Calculated properties

Q: What does PBEsol give for the platinum zirconium oxide Pt3ZrO [No. 221] (remark: without LO-TO splitting)?
A: The highest zone-center phonon frequency is 435 cm-1.

Task: estimate the vdW-DF3-opt2 result for Bi3BrO4 [No. 123] (remark: without LO-TO splitting).
Answer: highest zone-center phonon frequency 483 cm-1

Task: estimate the PBEsol result for TiNb4Mo intermetallic [No. 216] (remark: without LO-TO splitting).
Answer: highest zone-center phonon frequency 363 cm-1

Q: What does r2SCAN+D3(BJ) give for C18Br6 [Fdd2] (at 3 GPa) (remark: without LO-TO splitting)?
A: The highest zone-center phonon frequency is 2236 cm-1.